First-principles data

r2SCAN predicts that ZnCo2Hf (Fm-3m) has a states at the Fermi level of 0.43 per eV per atom.
r2SCAN gives PtPdNi2 (Pmmm) a states at the Fermi level of 1.20 per eV per atom.
r2SCAN predicts that SnCuAg2 (F-43m) has a states at the Fermi level of 0.22 per eV per atom.
r2SCAN predicts that Pb2PdEu (Cmcm) has a states at the Fermi level of 0.45 per eV per atom.
r2SCAN gives FeNi3 (P4/mmm) a states at the Fermi level of 1.15 per eV per atom.
r2SCAN gives GdCo2B2 (I4/mmm) a states at the Fermi level of 0.33 per eV per atom.
r2SCAN predicts that Al4CoFeY2 (Amm2) has a states at the Fermi level of 0.69 per eV per atom.
r2SCAN predicts that Th2Zn17-type Al2Fe15Sm2 has a states at the Fermi level of 0.68 per eV per atom.